Computed values

crystal & space group & theory & result \\
\hline
Th3RuTe2 & C2/m & r2SCAN+rVV10 & theoretical density 9.61 g/cm^3; E$_{compound}$ − E$_{competing}$ phases -3 meV per atom; cohesive energy per atom 6.22 eV atom⁻¹; density of states at the Fermi energy 0.70 per eV per atom \\
rhombohedral bismuth tungsten oxide Bi$_{6}$WO$_{12}$ & R$\bar{3}$, rhombohedral & r2SCAN meta-GGA & ε$_{elec}$ from r2SCAN 6.06 \\